gaseous SiH(NEt2), name: (diethylamido)hydridosilicon
functional: binary-encounter-Bethe (BEB) theory on G0W0 levels//ωB97X-D3(BJ)
remark: not checked against measurements
total electron-impact ionization cross section at 10 eV: 0.507 Å²
total electron-impact ionization cross section at 12 eV: 1.35 Å²
total electron-impact ionization cross section at 15 eV: 3.27 Å²
total electron-impact ionization cross section at 20 eV: 7.43 Å²
total electron-impact ionization cross section at 30 eV: 13.2 Å²
total electron-impact ionization cross section at 50 eV: 17.6 Å²

gaseous Ga(OSiH3), name: (siloxo)gallium
functional: binary-encounter-Bethe (BEB) theory on G0W0 levels//ωB97X-D3(BJ)
remark: not checked against measurements
total electron-impact ionization cross section at 10 eV: 0.00178 Å²
total electron-impact ionization cross section at 12 eV: 0.445 Å²
total electron-impact ionization cross section at 15 eV: 1.64 Å²
total electron-impact ionization cross section at 20 eV: 3.77 Å²
total electron-impact ionization cross section at 30 eV: 6.54 Å²
total electron-impact ionization cross section at 50 eV: 8.74 Å²

gaseous FeCl2(CO), name: carbonyldichloroiron
functional: binary-encounter-Bethe (BEB) theory on G0W0 levels//ωB97X-D3(BJ)
remark: not checked against measurements
total electron-impact ionization cross section at 10 eV: 0.00282 Å²
total electron-impact ionization cross section at 12 eV: 0.266 Å²
total electron-impact ionization cross section at 15 eV: 1.86 Å²
total electron-impact ionization cross section at 20 eV: 4.50 Å²
total electron-impact ionization cross section at 30 eV: 8.45 Å²
total electron-impact ionization cross section at 50 eV: 11.9 Å²

gaseous AlMe3(PH3), name: trimethyl(phosphine)aluminium
functional: binary-encounter-Bethe (BEB) theory on G0W0 levels//ωB97X-D3(BJ)
remark: not checked against measurements
total electron-impact ionization cross section at 10 eV: 0.172 Å²
total electron-impact ionization cross section at 12 eV: 1.03 Å²
total electron-impact ionization cross section at 15 eV: 3.29 Å²
total electron-impact ionization cross section at 20 eV: 8.01 Å²
total electron-impact ionization cross section at 30 eV: 14.2 Å²
total electron-impact ionization cross section at 50 eV: 18.3 Å²

gaseous WOCl2, name: dichlorooxotungsten
functional: binary-encounter-Bethe (BEB) theory on G0W0 levels//ωB97X-D3(BJ)
remark: not checked against measurements; a ground state's spin is unsure
total electron-impact ionization cross section at 10 eV: 0.0806 Å²
total electron-impact ionization cross section at 12 eV: 0.350 Å²
total electron-impact ionization cross section at 15 eV: 1.77 Å²
total electron-impact ionization cross section at 20 eV: 4.94 Å²
total electron-impact ionization cross section at 30 eV: 9.00 Å²
total electron-impact ionization cross section at 50 eV: 12.2 Å²

gaseous ZrCl3(acac), name: (acetylacetonato)trichlorozirconium
functional: binary-encounter-Bethe (BEB) theory on G0W0 levels//ωB97X-D3(BJ)
remark: not checked against measurements
total electron-impact ionization cross section at 10 eV: 0.00361 Å²
total electron-impact ionization cross section at 12 eV: 0.718 Å²
total electron-impact ionization cross section at 15 eV: 4.17 Å²
total electron-impact ionization cross section at 20 eV: 10.8 Å²
total electron-impact ionization cross section at 30 eV: 20.2 Å²
total electron-impact ionization cross section at 50 eV: 27.9 Å²

gaseous VO(OiPr), name: isopropoxooxovanadium
functional: binary-encounter-Bethe (BEB) theory on Hartree-Fock orbitals with an ωB97M-V threshold
remark: not checked against measurements; its ionization threshold is unsure
total electron-impact ionization cross section at 10 eV: 0.123 Å²
total electron-impact ionization cross section at 12 eV: 0.383 Å²

gaseous InMe3(thf), name: trimethyl(tetrahydrofuran)indium
functional: binary-encounter-Bethe (BEB) theory on G0W0 levels//ωB97X-D3(BJ)
remark: not checked against measurements
total electron-impact ionization cross section at 10 eV: 0.491 Å²
total electron-impact ionization cross section at 12 eV: 1.33 Å²
total electron-impact ionization cross section at 15 eV: 4.16 Å²
total electron-impact ionization cross section at 20 eV: 10.0 Å²
total electron-impact ionization cross section at 30 eV: 18.7 Å²
total electron-impact ionization cross section at 50 eV: 25.9 Å²

gaseous MgMe(OH), name: hydroxo(methyl)magnesium
functional: binary-encounter-Bethe (BEB) theory on G0W0 levels//ωB97X-D3(BJ)
remark: not checked against measurements
total electron-impact ionization cross section at 10 eV: 0.0339 Å²
total electron-impact ionization cross section at 12 eV: 0.553 Å²
total electron-impact ionization cross section at 15 eV: 1.70 Å²
total electron-impact ionization cross section at 20 eV: 3.69 Å²
total electron-impact ionization cross section at 30 eV: 6.24 Å²
total electron-impact ionization cross section at 50 eV: 8.13 Å²

gaseous ZnI, name: zinc monoiodide
functional: binary-encounter-Bethe (BEB) theory on G0W0 levels//ωB97X-D3(BJ)
remark: not checked against measurements
total electron-impact ionization cross section at 10 eV: 0.363 Å²
total electron-impact ionization cross section at 12 eV: 1.54 Å²
total electron-impact ionization cross section at 15 eV: 3.33 Å²
total electron-impact ionization cross section at 20 eV: 5.45 Å²
total electron-impact ionization cross section at 30 eV: 7.91 Å²
total electron-impact ionization cross section at 50 eV: 9.22 Å²

gaseous ZnH(NH2), name: amidohydridozinc
functional: binary-encounter-Bethe (BEB) theory on G0W0 levels//ωB97X-D3(BJ)
remark: not checked against measurements
total electron-impact ionization cross section at 10 eV: 0.0869 Å²
total electron-impact ionization cross section at 12 eV: 0.395 Å²
total electron-impact ionization cross section at 15 eV: 1.14 Å²
total electron-impact ionization cross section at 20 eV: 2.40 Å²
total electron-impact ionization cross section at 30 eV: 4.19 Å²
total electron-impact ionization cross section at 50 eV: 5.77 Å²

gaseous AlH3(PMe3), name: trihydrido(trimethylphosphine)aluminium
functional: binary-encounter-Bethe (BEB) theory on G0W0 levels//ωB97X-D3(BJ)
remark: not checked against measurements
total electron-impact ionization cross section at 10 eV: 0.00116 Å²
total electron-impact ionization cross section at 12 eV: 1.19 Å²
total electron-impact ionization cross section at 15 eV: 3.28 Å²
total electron-impact ionization cross section at 20 eV: 7.68 Å²
total electron-impact ionization cross section at 30 eV: 13.5 Å²
total electron-impact ionization cross section at 50 eV: 17.4 Å²

gaseous EtC≡CEt, name: 3-hexyne
functional: binary-encounter-Bethe (BEB) theory on G0W0 levels//ωB97X-D3(BJ)
remark: not checked against measurements
total electron-impact ionization cross section at 10 eV: 0.105 Å²
total electron-impact ionization cross section at 12 eV: 0.694 Å²
total electron-impact ionization cross section at 15 eV: 2.16 Å²
total electron-impact ionization cross section at 20 eV: 5.77 Å²
total electron-impact ionization cross section at 30 eV: 11.1 Å²
total electron-impact ionization cross section at 50 eV: 15.3 Å²

gaseous AgS, name: silver monosulfide
functional: binary-encounter-Bethe (BEB) theory on G0W0 levels//ωB97X-D3(BJ)
remark: not checked against measurements
total electron-impact ionization cross section at 10 eV: 0.456 Å²
total electron-impact ionization cross section at 12 eV: 1.42 Å²
total electron-impact ionization cross section at 15 eV: 2.96 Å²
total electron-impact ionization cross section at 20 eV: 5.23 Å²
total electron-impact ionization cross section at 30 eV: 8.05 Å²
total electron-impact ionization cross section at 50 eV: 9.94 Å²

gaseous GeMe(OH), name: hydroxo(methyl)germanium
functional: binary-encounter-Bethe (BEB) theory on G0W0 levels//ωB97X-D3(BJ)
remark: not checked against measurements
total electron-impact ionization cross section at 10 eV: 0.238 Å²
total electron-impact ionization cross section at 12 eV: 0.655 Å²
total electron-impact ionization cross section at 15 eV: 1.68 Å²
total electron-impact ionization cross section at 20 eV: 3.75 Å²
total electron-impact ionization cross section at 30 eV: 6.53 Å²
total electron-impact ionization cross section at 50 eV: 8.65 Å²

gaseous MoO2Cl, name: chlorodioxomolybdenum
functional: binary-encounter-Bethe (BEB) theory on G0W0 levels//ωB97X-D3(BJ)
remark: not checked against measurements
total electron-impact ionization cross section at 10 eV: 0.0149 Å²
total electron-impact ionization cross section at 12 eV: 0.128 Å²
total electron-impact ionization cross section at 15 eV: 1.08 Å²
total electron-impact ionization cross section at 20 eV: 3.49 Å²
total electron-impact ionization cross section at 30 eV: 6.75 Å²
total electron-impact ionization cross section at 50 eV: 9.64 Å²

gaseous PdO, name: palladium monoxide
functional: binary-encounter-Bethe (BEB) theory on G0W0 levels//ωB97X-D3(BJ)
remark: not checked against measurements
total electron-impact ionization cross section at 10 eV: 0.115 Å²
total electron-impact ionization cross section at 12 eV: 0.718 Å²
total electron-impact ionization cross section at 15 eV: 1.98 Å²
total electron-impact ionization cross section at 20 eV: 3.80 Å²
total electron-impact ionization cross section at 30 eV: 6.06 Å²
total electron-impact ionization cross section at 50 eV: 7.96 Å²

gaseous GeMe3(NMe2), name: (dimethylamino)trimethylgermane
functional: binary-encounter-Bethe (BEB) theory on G0W0 levels//ωB97X-D3(BJ)
remark: not checked against measurements
total electron-impact ionization cross section at 10 eV: 0.328 Å²
total electron-impact ionization cross section at 12 eV: 1.07 Å²
total electron-impact ionization cross section at 15 eV: 3.14 Å²
total electron-impact ionization cross section at 20 eV: 8.34 Å²
total electron-impact ionization cross section at 30 eV: 15.6 Å²
total electron-impact ionization cross section at 50 eV: 21.2 Å²

gaseous MgCp(vinyl), name: (cyclopentadienyl)(vinyl)magnesium
functional: binary-encounter-Bethe (BEB) theory on G0W0 levels//ωB97X-D3(BJ)
remark: not checked against measurements
total electron-impact ionization cross section at 10 eV: 0.520 Å²
total electron-impact ionization cross section at 12 eV: 1.93 Å²
total electron-impact ionization cross section at 15 eV: 4.33 Å²
total electron-impact ionization cross section at 20 eV: 8.79 Å²
total electron-impact ionization cross section at 30 eV: 15.0 Å²
total electron-impact ionization cross section at 50 eV: 19.6 Å²

gaseous V(vinyl)Cl3, name: trichloro(vinyl)vanadium
functional: binary-encounter-Bethe (BEB) theory on G0W0 levels//ωB97X-D3(BJ)
remark: not checked against measurements
total electron-impact ionization cross section at 10 eV: 0.0170 Å²
total electron-impact ionization cross section at 12 eV: 0.331 Å²
total electron-impact ionization cross section at 15 eV: 2.69 Å²
total electron-impact ionization cross section at 20 eV: 7.13 Å²
total electron-impact ionization cross section at 30 eV: 13.1 Å²
total electron-impact ionization cross section at 50 eV: 17.8 Å²

gaseous Ti(CH2tBu)Cl3, name: trichloro(neopentyl)titanium
functional: binary-encounter-Bethe (BEB) theory on Hartree-Fock orbitals with an ωB97M-V threshold
remark: not checked against measurements
total electron-impact ionization cross section at 10 eV: 0.0103 Å²
total electron-impact ionization cross section at 12 eV: 0.227 Å²
total electron-impact ionization cross section at 15 eV: 2.00 Å²
total electron-impact ionization cross section at 20 eV: 7.72 Å²
total electron-impact ionization cross section at 30 eV: 15.9 Å²
total electron-impact ionization cross section at 50 eV: 22.9 Å²